| compound | symmetry | system | functional | remark | result |
|---|---|---|---|---|---|
| wurtzite AlN | P63mc | Be on Al's site next to Zn on Al's site, charge -1, spin 1/2, about Cs symmetry, nucleus: N with 3 Al at 1.85 to 1.86 Å and 1 Zn at 1.96 Å, 3.32 Å from the atom with the most spin | r2SCAN on HSE06 geometries | - | quadrupole coupling eQVzz/h of ¹⁴N 0.90 MHz; net spin on the atom (in its Voronoi cell) 0.040 electrons |
| wurtzite GaN | P63mc | Sr on Ga's site, charge 0, spin 1/2, about Cs symmetry, nucleus: N with 4 Ga at 1.92 to 1.96 Å, 2.82 Å from the atom with the most spin, mean of 2 alike | r2SCAN on HSE06 geometries | - | quadrupole coupling eQVzz/h of ¹⁴N 0.20 MHz; net spin on the atom (in its Voronoi cell) 0.056 electrons |
| h-BN | - | O–O defect pair (O_N–O_N), at the measured lattice, charge -1, spin 1/2, about C1 symmetry, nucleus: N with 3 B at 1.40 to 1.45 Å, 2.39 Å from the atom with the most spin | DD-PBE0 on HSE06 geometries | the sign means little, as η is near 1 | quadrupole coupling eQVzz/h of ¹⁴N -0.57 MHz |